| compound | space group | theory | Reuss bulk modulus at 300 K by a learned potential [GPa] |
|---|---|---|---|
| CaGeN2 | Pna21 | a learned potential, Reuss's bound at 300 K, on a structure that the potential relaxed and DFT didn't | 80.1 |
| intermetallic TbTl7 | No. 225 | a learned potential, Reuss's bound at 300 K, on a structure that the potential relaxed and DFT didn't | 41.8 |
| Ag3Tl7 | P63mc | a learned potential, Reuss's bound at 300 K, on a structure that the potential relaxed and DFT didn't | 41.7 |
| potassium mercury tin telluride (K2HgSnTe4) | No. 121 | PET-OMAD, Reuss's bound at 300 K (on a structure that the potential relaxed and DFT didn't) | 19 |
| intermetallic Tb2MgPd | No. 225 | a learned potential, Reuss's bound at 300 K, on a structure that the potential relaxed and DFT didn't | 62.8 |
| lithium molybdenum oxide (Li4MoO5) | No. 2 | a learned potential, Reuss's bound at 300 K, on a structure that the potential relaxed and DFT didn't | 72.3 |
| intermetallic Ca3Zn4Ga7 | No. 71 | a learned potential, Reuss's bound at 300 K, on a structure that the potential relaxed and DFT didn't | 50.8 |
| intermetallic MgMoZn8 | No. 164 | a learned potential, Reuss's bound at 300 K, on a structure that the potential relaxed and DFT didn't | 87.5 |
| intermetallic Li2MoZn7 | No. 65 | a learned potential, Reuss's bound at 300 K, on a structure that the potential relaxed and DFT didn't | 71.9 |
| molybdenum palladium phosphide (Mo4PdP5) | No. 194 | a learned potential, Reuss's bound at 300 K, on a structure that the potential relaxed and DFT didn't | 203.9 |
| MgIr2 | P63/mmc | a learned potential, Reuss's bound at 300 K, on a structure that the potential relaxed and DFT didn't | 207.2 |
| NdNi4As3 | P4/mmm | a learned potential, Reuss's bound at 300 K, on a structure that the potential relaxed and DFT didn't | 126.7 |